1. Si₃Ge:As (P-4m2, 4.17% of Si sites, [As] = 1.5×10²¹ cm⁻³), ordered alloy, periodic array of neutral dopants, site beside 2 Si and 2 Ge, at the undoped r2SCAN lattice, site symmetry mm2, no spin-orbit coupling: TASK on r2SCAN geometries (remark: the same calculation in HSE06 missed its lab check; another form is close in energy, and other methods may prefer it) theoretical ΔE_g on doping (host-like band edges) 0.012 eV